{"compound": "WCl6 adsorbed on bare Ru(0001)", "system": "coverage 0.99 per nm², reacted: split into WCl4 (on Ru) and 2 × Cl (on Ru), 2 W-Cl bonds opened", "method": "vdW-DF2", "remark": "the same calculation in r2SCAN+rVV10 missed its lab check; other products may be lower", "E_ads for reactive adsorption from the gas phase (negative if exothermic) [eV]": -4.75}